Simulation summary

Crystal & Space group & Case & Method & Remark & Result \\
\hline
c-indium oxide & - & Br_O, charge +2, spin 1/2, about C1 symmetry, nucleus: O with 4 In at 2.27 to 2.54 Å and 1 Br at 2.36 Å, with the most spin & HSE06 & - & isotropic ¹⁷O hyperfine constant A_iso -66.6 MHz; anisotropic part b of the ¹⁷O hyperfine interaction (A∥ = a_iso + 2b) -99.7 MHz; ¹⁷O quadrupole coupling constant -10.5 MHz; η_EFG 0.05; spin-up minus spin-down electron count in the atom's Voronoi cell 0.625 electrons; s-orbital spin population in the atom's PAW sphere 0.013 electrons \\
a-TeO2 & - & reaction Te-O + NH3 → Te-NH2 + H-O of one molecule with one Te-O bond, attack at the Te of one TeO4 unit, 2.12 Å bond picked for low final-state energy, leaving O shared by 2 Te with a bridging angle of 141° & r2SCAN+rVV10 & not checked against measurements; a learned potential made the glass; other bonds change too & energy of the pre-reaction complex relative to the gas-phase molecule and the bare glass 1.17 eV \\
shorted VN/BaTiO3/VN ferroelectric capacitor (tetragonal P4mm film, all layers (001)-oriented) & - & 16 cation planes thick, ending in TiO2 below and BaO above, rock-salt VN strained to fit the film, abrupt single-domain model, polarized away from the top interface, at the interface that the polarization points away from & r2SCAN+rVV10 & not checked against measurements & number of contacts from film O to electrode V, normalized by interface area 6.4 per nm²; shortest O(film)–V(electrode) distance 1.78 Å; average O(film)–V(electrode) contact distance 1.78 Å; number of contacts from film Ba to electrode V, normalized by interface area 31.8 per nm²; shortest Ba(film)–V(electrode) distance 3.11 Å; average Ba(film)–V(electrode) contact distance 3.55 Å \\
cubic scandium oxide & - & nearest-neighbor Ca_Sc–V_Sc pair, most stable configuration on the diffusion path & PBEsol & the pair may not be bound; a rival form or path lies close; not checked against measurements & trace of the relaxation volume tensor for q = -4, E_F at the VBM 19.3 Å3; ΔV_rel (q = -4, E_F = E_C) 15.4 Å3 \\
carbon & Fd-3m, no. 227 & nearest-neighbor Al_C–Be_C pair, charge +1, spin 1, about C3v symmetry, nucleus: C with 4 C at 1.50 to 1.55 Å, 1.5 Å from the atom with the most spin, mean of 3 alike & PBEsol on HSE06 geometries & - & A_iso(¹³C) -3.83 MHz; dipolar part of the ¹³C hyperfine interaction, (A∥ − A_iso)/2 0.81 MHz; spin-up minus spin-down electron count in the atom's Voronoi cell 0.008 electrons \\
amorphous oxide with a metal composition of In:Ga:Zn = 2:1:2 & - & O atom (bonded to 3 In; 2.91 Å from the defect) at an O vacancy with one H 2.2 Å away (charge -1; as H on metal; the missing O was bonded to 3 In and 1 Ga; the metals nearest to the vacant site are Ga at 1.6 Å, In at 2.2 Å, In at 2.5 Å, In at 2.5 Å and Ga at 3.4 Å) & r2SCAN & not checked against measurements; a learned potential made the glass; it may ionize in a larger cell; metals trap two of the electrons, and in HSE06 such forms are almost never as stable as charge +1; without the cell's charged background, about 0.2 eV higher per unit of positive charge; with the core hole its sign may differ & initial-state O 1s core-level shift (CLS) from the mean O binding energy in the defect-free film -0.31 eV; initial-state O 1s core-level shift (CLS) from the same atom's binding energy in the pristine structure -0.15 eV \\
clean β-Si3N4(10-10) slab & - & C atom (in CH3; bonded to 3 H, and to Si of the surface; one of 2 alike) of reacted InMe3 (split into CH3In (on N) and 2 × CH3 (on Si)), at a coverage of 0.76/nm² & PBEsol ΔSCF on r2SCAN+rVV10 geometries & its lab check passed, but had no case like this; other products may be lower & C 1s BE (vs. E_vac of the adsorbate-free surface, one-point calibration to experiment) 290.37 eV \\
saddle point for the gas-phase BBr2CH2CH3 + Zn(C2H5)2 → BBr(CH2CH3)2 + Zn(C2H5)Br ligand-exchange reaction & - & along the singlet reaction coordinate & ωB97X-D3(BJ) & - & B-Br distance (breaking bond) 1.95 Å; MBO(B–Br) for the breaking bond 1.17; Zn-C distance (breaking bond) 2.01 Å; MBO(Zn–C) for the breaking bond 0.86; incipient B–C bond distance 2.59 Å; Mayer's bond order for the nascent boron-carbon bond 0.15 \\
the gas-phase ligand exchange Ga(C2H5)3 + In(CH3)3 → Ga(C2H5)2(CH3) + In(C2H5)(CH3)2 & - & - & r2SCAN-D4 on a saddle from the learned potential OrbMol-v2 & not checked against measurements; DFT didn't confirm this saddle & saddle-point electronic energy on the singlet PES relative to the reactant asymptote -49.7 kJ mol⁻¹ \\
bilayer of GaSe-type In2SSe (S-In-In-Se from the bottom) on InSe in AbbA BaaB stacking & - & stacking order: bottom → top, anions: uppercase, in-plane lattices: strained to match & HSE06 on r2SCAN+rVV10 geometries & not checked against measurements & VB maximum position w.r.t. the vacuum above the slab (at 0.15 of the Γ→K segment) -6.194 eV; layer 1 contribution to the VBM (layers counted from the bottom) 59 %; layer 2 contribution to the VBM (layers counted from the bottom) 41 %; conduction band minimum at Γ relative to the top vacuum level -4.246 eV; CBM weight on layer 1 from the bottom 24 %; CBM weight on layer 2 from the bottom 76 % \\
amorphous In-Zn oxide (In:Zn = 5:1) & - & In atom (bonded to 6 O; 3.82 Å from the defect) at an O vacancy holding two H (charge +2; as one H on metal and a hydroxyl; the missing O was bonded to 2 In and 1 Zn; nearest metals Zn at 1.9 Å, In at 2.3 Å, In at 2.5 Å, Zn at 2.7 Å and In at 3.4 Å) & LAK on r2SCAN geometries & such values missed their lab check, which had only other elements; a learned potential made the glass & ¹¹⁵In NMR quadrupolar coupling parameter C_Q -112 MHz \\
α-cristobalite SiO2(101) with 4.9 single silanols per nm² & - & band of the Si-O stretch of O bonded to La and Si (mixed with the antisymmetric Si-O stretch of O bonded to La and two Si; one mode per cell) at the reacting site before the step La-O-H* + Hf(NMe2)4 → La-O-Hf(NMe2)3* + HNMe2 (earlier: LaCp3 binds at O-H and loses Cp as CpH, then H2O replaces the grafted group's Cp with OH, releasing CpH (twice)), 1.6 nm² cell & rev-vdW-DF2 & other bonds also changed, which the equation doesn't show & mean bond distance of the stretching bonds 1.601 Å \\
amorphous oxide with a metal composition of In:Ga:Zn = 2:1:1 & - & hydroxyl's O at interstitial H (charge -1; with two electrons trapped on metals) & LAK on r2SCAN geometries & such values missed their lab check; a learned potential made the glass; most sites may ionize in a larger cell; some sites aren't minima in HSE06; most sites include a lasting rearrangement of the glass; most sites are probably less stable than at charge +1 & mean abs(C_Q) of ¹⁷O over 4 sites coordinated by 1 In, 1 Ga and 1 Zn 5.98 MHz; mean absolute nuclear quadrupole coupling constant C_Q of oxygen-17 across the 4 sites bonded to 1 indium and 2 zinc neighbours 4.81 MHz \\
bare Ir(111) surface & - & band of the skeletal bend at Si bonded to three F and Ir (the lower in wavenumber of 2 such; 2 modes per cell) at the reacting site before the step F* + SiF3* → SiF4 (earlier: SiF4 dissociates at its bond to F), in-plane cell area of 1.0 nm² & r2SCAN+rVV10 & not checked against measurements & I_IR per cell (E ⊥ surface) 0.0 km/mol \\
A-type lanthanum oxide & - & nearest-neighbor Si_La–H_i pair, charge +1, spin 1/2, about C1 symmetry, nucleus: H with 1 O at 0.97 Å and 2 La at 2.79 to 2.82 Å, part of the defect, 2.79 Å from the atom with the most spin & r2SCAN on HSE06 geometries & this charge is never the stable one; probably depends on the cell's size & ¹H isotropic hyperfine coupling constant 0.18 MHz; axial component b of the ¹H hyperfine tensor (with A∥ = a + 2b) 0.81 MHz; spin-up minus spin-down electron count in the atom's Voronoi cell 0.002 electrons \\
amorphous In-Ga-Zn oxide (In:Ga:Zn = 3:1:2) & - & O atom (bonded to 2 In and 1 Ga; 2.79 Å from the defect) at interstitial H (charge -1; as a hydroxyl; nearest metals Ga at 2.3 Å, In at 2.6 Å, In at 2.8 Å, In at 2.8 Å and Ga at 3.0 Å) & r2SCAN & not checked against measurements; a learned potential made the glass; it may ionize in a larger cell; metals trap two of the electrons, and in HSE06 such forms are almost never as stable as charge +1; without the cell's charged background, about 0.2 eV higher per unit of positive charge; with the core hole its sign may differ & initial-state O 1s core-level shift (CLS) from the mean O binding energy in the defect-free film -0.35 eV; initial-state O 1s core-level shift (CLS) from the same atom's binding energy in the pristine structure -0.31 eV \\